Calculated properties

formula	system	functional	remark	result
freestanding (110)-oriented tetragonal Hf₀.₅Zr₀.₅O₂ (P42/nmc) thin film with a thickness of 6 cation layers	orientation referred to a 3.6 Å × 3.6 Å × 5.2 Å cell, cation planes alternately Hf and Zr, peroxide formed by adding 2 O per 26 Å² to each face	r2SCAN+rVV10	the same calculation in HSE06 missed its lab check; it may have no barrier to the lower form; only metastable; the k-mesh can miss a band edge	E_vac − E_VBM(bulk) averaged over both surfaces 9.59 eV
freestanding HfO₂ membrane with (001) faces and 6 cation layers, derived from the polar oIII polymorph (Pca2_1)	polar axis [001], 2 H₂O added to each side of the 26 Å² surface cell, positive and negative refer to the as-cut polarization	r2SCAN+rVV10	not checked against measurements; the film left that phase as it relaxed, and what it became depends on the search; sensitive to the arrangement of H; the k-mesh can miss a band edge	ionization potential of the positively poled surface 7.04 eV; ionisation energy I of the surface with negative bound charge 7.04 eV; electron affinity E_vac − E_C on the side with positive bound polarization charge 2.39 eV; EA (negative polar face) 2.38 eV; theoretical E_gap (counting any surface states) 4.65 eV
a free-standing (112) film of 8 cation layers cut from tetragonal (P42/nmc) ZrO2	indexed on a 3.6 × 3.6 × 5.2 Å cell, in-plane lattice relaxed, with areas as cut, bare	one-shot HSE06 on r2SCAN+rVV10 orbitals and geometries	not checked against measurements; the film left that phase as it relaxed, and what it became depends on the search; the k-mesh can miss a band edge	ionisation potential averaged over the two faces 7.67 eV; electron affinity E_vac − E_C (avg. of both sides) 2.48 eV; theoretical E_gap (counting any surface states) 5.19 eV